Calculated properties

compound	symmetry	system	theory	remark	result
perovskite KNiF3	Pm-3m	-	PBEsol	doubtful	hole mass (harmonic mean over directions) 7.734 m_e
C₄H₈N₁₀O₈	#2	at 4.5 gigapascals	TASK	doubtful	hole mass (harmonic mean over directions) 3.658 m_e
MgAg2F12	P-4m2	-	LDA	doubtful	hole mass (harmonic mean over directions) 5.680 m_e
ZnAs₂F₁₂	#2	at 3 gigapascals	rev-vdW-DF2	doubtful	hole mass (harmonic mean over directions) 3.997 m_e
ilmenite-type zinc metasilicate	#148	under biaxial strain of +2% in the (101̄0) plane	PBEsol	-	hole mass (harmonic mean over directions) 1.525 m_e; energy relative to the unstrained cell 5.999 meV/atom; mean in-plane stress, positive in tension 3.368 GPa
Hg₂SnGeP₄	#82	-	TASK	-	hole mass (harmonic mean over directions) 0.126 m_e
C₁₂H₁₆NiO₂S₈	#2	at 2 gigapascals	rVV10	doubtful	hole mass (harmonic mean over directions) 1.484 m_e
orthorhombic-I HfO2	Pbca	-	PBEsol	-	hole mass (harmonic mean over directions) 2.102 m_e
cubic double perovskite strontium aluminum niobate	-	under biaxial strain of +2.25% in the (111) plane	LDA	doubtful: the result may have an error that comes from the set-up or the analysis	hole mass (harmonic mean over directions) 1.222 m_e
C12H16Cl4N2O6Pt	P-1	at 8 GPa	optB88-vdW	doubtful	hole mass (harmonic mean over directions) 2.085 m_e
C₄H₅N₃O₂	#1	at 4 gigapascals	r²SCAN+D3(BJ)	-	hole mass (harmonic mean over directions) 1.514 m_e
InAl₄As₄Sb	#160	under biaxial strain of -1% in the (0001) plane	SCAN	-	hole mass (harmonic mean over directions) 0.255 m_e
InAl₃As₂P₂	#156	-0.5% [112̄0] uniaxial strain	r2SCAN	-	hole mass (harmonic mean over directions) 0.343 m_e; energy relative to the unstrained cell 0.211 meV/atom; uniaxial stress, positive in tension -0.583 GPa
HfSn₂SSe₅	#156	+1.5% axial strain along [11̄00] at fixed cross-section	rev-vdW-DF2	-	hole mass (harmonic mean over directions) 0.717 m_e; energy relative to the unstrained cell 1.826 meV/atom; uniaxial stress, positive in tension 1.579 GPa
Al2O3	Pbcn	-	r2SCAN	-	hole mass (harmonic mean over directions) 1.107 m_e
SnMgS₂	#122	-	r2SCAN	-	hole mass (harmonic mean over directions) 0.725 m_e
ZrSi₃C₄	#38	-	GFN1-xTB (tight binding)	doubtful	hole mass (harmonic mean over directions) 5.473 m_e
KAl₂TaO₆	#148	-	PBEsol	doubtful	hole mass (harmonic mean over directions) 1.968 m_e
C16H16N2S4	P-1	at 4 GPa	r²SCAN+D3(BJ)	doubtful	hole mass (harmonic mean over directions) 4.753 m_e
PbBiPO₆	#149	-	LDA	-	hole mass (harmonic mean over directions) 0.756 m_e; shear modulus (Hill average) 42.09 GPa; Young's modulus (Hill average) 112.4 GPa; elastic constant C11 232.4 GPa; elastic constant C12 143.7 GPa
AgBiOSe	#129	-	r2SCAN	-	hole mass (harmonic mean over directions) 0.456 m_e
C6H10N4O	P-1	at 0.5 GPa	vdW-DF3-opt2	doubtful	hole mass (harmonic mean over directions) 5.421 m_e
zircon-type lutetium vanadate	#141	+3% biaxial strain parallel to (001), zero out-of-plane strain	PBEsol	-	hole mass (harmonic mean over directions) 4.778 m_e; energy relative to the unstrained cell 19.20 meV/atom; mean in-plane stress, positive in tension 7.762 GPa
β-Li3N	P63/mmc	+4.5% shear strain between [11-20] and [1-100]	GLLB-SC	-	hole mass (harmonic mean over directions) 1.355 m_e